Simulation summary

formula  space group  system  functional  remark  result
monoclinic zirconia  P21/c, #14  palladium interstitial migration, path: the lowest for long-range travel within one plane, charge +2  r2SCAN  not checked against measurements  migration energy 3.51 eV; activation volume for migration (positive when the barrier increases with pressure) 15.7 Å³; dE_m/dε for in-plane biaxial strain, (001) plane (ε > 0 in tension) 205 meV/%; dE_m/dε (uniaxial stress ∥ [100], tensile ε > 0) -62 meV/%
one cadmium atom on free-standing monolayer 1H-WSe2 with oxygen in place of one selenium of the upper face  -  adsorption from the upper side, relaxed  r2SCAN+rVV10  this method missed its lab check  signed height from the midplane of the layer, positive above 3.75 Å